compound	system	functional	remark	result
free-standing wurtzite (P6_3mc) ZnO(10-10) slab with 6 cation layers	2×1 lateral supercell (A = 34 Å²), top and bottom surfaces each carrying 2 H2O	PBEsol on r²SCAN+rVV10 geometries	not checked against measurements; sensitive to the arrangement of H	magnitude of the vacuum-level step across the film 0.00 eV
a free-standing (101) film of 5 cation layers cut from tetragonal (P42/nmc) HfO2	indexed on a 3.6 × 3.6 × 5.2 Å cell, with 4 H2O taken up on each face per 45 Å² cell	r²SCAN+rVV10	not checked against measurements; it may have no barrier to the lower form; some molecules are loosely bound and turn easily; sensitive to the arrangement of H; only metastable	magnitude of the vacuum-level step across the film 0.24 eV; ionisation potential shift relative to the clean slab (measured from the bulk valence band maximum, averaged over the two faces) -1.31 eV
vacuum-separated ZrO2 (100) slab containing 6 cation planes and constructed from the antipolar orthorhombic structure (space group Pbca)	orientation given for a 10.1 × 5.3 × 5.1 Å bulk cell, each surface with 1 NH in place of 1 O per 27 Å²	HSE06 on r²SCAN+rVV10 geometries	not checked against measurements; sensitive to the arrangement of H	magnitude of the vacuum-level step across the film 0.00 eV; ionisation potential shift relative to the clean slab (measured from the bulk valence band maximum, averaged over the two faces) -0.85 eV
self-standing TiO2(100) film of 6 cationic layers derived from the bulk brookite structure	indexing cell 9.2 Å × 5.4 Å × 5.1 Å, NH3 uptake of 1 per 28 Å² per side	PBEsol on r²SCAN+rVV10 geometries	not checked against measurements; sensitive to the arrangement of H	magnitude of the vacuum-level step across the film 0.00 eV
freestanding Hf0.5Zr0.5O2 membrane with (112) faces and 8 cation layers, derived from the tetragonal P42/nmc polymorph	indexed with a = 3.6 Å, b = 3.6 Å, c = 5.2 Å, Hf and Zr on alternating planes, each surface with 3 NH in place of O per 37 Å²	r²SCAN on r²SCAN+rVV10 geometries	not checked against measurements; sensitive to the arrangement of H	magnitude of the vacuum-level step across the film 0.00 eV